Computed values

Q: What does HISS give for the (001) surface of Nb6Mo5Mn (Immm) (20.2 Å film)?
A: The density of states within about 0.2 eV of the Fermi level is 0.601 states/eV per atom.

Q: What does DFT-PBEsol give for HfTiMnRh (P4mm)?
A: The density of states within about 0.2 eV of the Fermi level is 0.265 states/eV per atom, the mean Fermi velocity is 3.790 10⁵ m/s, the shear modulus (Hill average) is 80.08 GPa, the Young's modulus (Hill average) is 211.8 GPa, the elastic constant C11 is 349.1 GPa and the elastic constant C12 is 108.4 GPa.

Task: estimate the DFT (LDA) result for the (110) surface of Ag2Cu (P4/nmm) (8.0 Å film).
Answer: density of states within about 0.2 eV of the Fermi level 0.290 states/eV per atom

Q: What does rVV10 give for MnAsS4 (C2/m)?
A: The density of states within about 0.2 eV of the Fermi level is 0.172 states/eV per atom, the spin polarisation near the Fermi level is 1.20 %, the shear modulus (Hill average) is 24.40 GPa, the Young's modulus (Hill average) is 61.39 GPa, the largest spin moment on one atom is 2.454 μB and the Poisson's ratio (Hill average) is 0.258.

Q: What does HSE12s give for Ta5Mn4Rh(110) surface (P4/mmm) (8.5 Å film)?
A: The density of states within about 0.2 eV of the Fermi level is 0.532 states/eV per atom.

Task: estimate the DFT-r2SCAN result for the (11-20) surface of Zr4ZnGaC2 (P-6m2) (8.2 Å film).
Answer: density of states within about 0.2 eV of the Fermi level 0.610 states/eV per atom

Task: estimate the DFT-PBEsol result for the (10-11) surface of Ni2CuSn4 (R-3m) (7.1 Å film).
Answer: density of states within about 0.2 eV of the Fermi level 0.465 states/eV per atom

Q: What does DFT-PBEsol give for the (100) surface of VMo4 (C2/m) (18.9 Å film)?
A: The density of states within about 0.2 eV of the Fermi level is 0.686 states/eV per atom.

Q: What does DFT-HSE06 give for CoCu(10-11) surface (R-3m) (4.3 Å film) (remark: doubtful: the run may have ended in a false, metastable or unconverged electronic or spin state)?
A: The density of states within about 0.2 eV of the Fermi level is 0.269 states/eV per atom, the spin polarisation near the Fermi level is -12.92 % and the largest spin moment on one atom is 2.137 μB.

Task: estimate the v2-sregTM result for NbPtGe(010) surface (Pnma) (9.8 Å film).
Answer: density of states within about 0.2 eV of the Fermi level 0.721 states/eV per atom

Task: estimate the DFT (LDA) result for MgCo4Sn6(001) surface (I-42m) (14.0 Å film).
Answer: density of states within about 0.2 eV of the Fermi level 0.579 states/eV per atom

Q: What does r2SCAN+SOC give for Ti4Mo3(10-11) surface (R-3m) (11.3 Å film)?
A: The density of states within about 0.2 eV of the Fermi level is 1.391 states/eV per atom.

Q: What does DFT-HSE06 give for MgZrZn2(110) surface (Fm-3m) (20.7 Å film)?
A: The density of states within about 0.2 eV of the Fermi level is 0.322 states/eV per atom.

Task: estimate the BEEF-vdW result for Mg5IrPd4(101) surface (P4/mmm) (9.3 Å film).
Answer: density of states within about 0.2 eV of the Fermi level 0.399 states/eV per atom

Q: What does TM give for ZrNiSi (P4/nmm)?
A: The density of states within about 0.2 eV of the Fermi level is 0.596 states/eV per atom.

Task: estimate the DFT-HSE06 result for the (110) surface of InNiSb (F-43m) (4.4 Å film).
Answer: density of states within about 0.2 eV of the Fermi level 0.345 states/eV per atom

Q: What does DFT-HSE06 give for Ru2Co2CuAl5(110) surface (P4/mmm) (8.4 Å film) (remark: doubtful)?
A: The density of states within about 0.2 eV of the Fermi level is 0.363 states/eV per atom.

Q: What does DFT-PBEsol give for perovskite SrIrO3(100) surface (Pnma) (5.6 Å film)?
A: The density of states within about 0.2 eV of the Fermi level is 0.595 states/eV per atom.

Q: What does TM give for ScMnPt2(100) surface (I4/mmm) (6.1 Å film)?
A: The density of states within about 0.2 eV of the Fermi level is 0.611 states/eV per atom, the spin polarisation near the Fermi level is -17.69 % and the largest spin moment on one atom is 4.175 μB.

Task: estimate the SOGGA result for HfZrPd4In2(11-20) surface (P-6m2) (11.2 Å film).
Answer: density of states within about 0.2 eV of the Fermi level 0.734 states/eV per atom

Q: What does TM give for a thin (100)-oriented layer of SrScIn (about 7 Å thick (on the ordered crystal's own axes), with Al for the outermost In)?
A: The density of states within about 0.2 eV of the Fermi level is 1.026 states/eV per atom.

Task: estimate the r2SCAN+SOC result for RhPtGe2(010) surface (Pmn21) (16.6 Å film).
Answer: density of states within about 0.2 eV of the Fermi level 0.390 states/eV per atom

Q: What does DFT-PBEsol give for Ta3W2Ru (P4/mmm)?
A: The density of states within about 0.2 eV of the Fermi level is 0.545 states/eV per atom.

Task: estimate the vdW-DF3-opt2 result for the (110) surface of InNiGe (F-43m) (10.4 Å film).
Answer: density of states within about 0.2 eV of the Fermi level 0.494 states/eV per atom